{"compound": "near-interface H interstitial at Al2O3 on Al0.25Ga0.75N(0001)", "system": "2.4 Å into the Al0.25Ga0.75N from interface 2, the N face, (000-1), of Al0.25Ga0.75N against Al2O3, bonded to 1 N at charge +1, bonded to 2 Al + 1 Ga at charge -1", "method": "HISS", "remark": "one site in one model; shallow levels aren't counted", "equilibrium trap charge state with the Fermi level at Ev of Al0.25Ga0.75N [e]": 1, "most stable defect charge when the Fermi energy is at the bottom of the Al0.25Ga0.75N conduction band [e]": -1}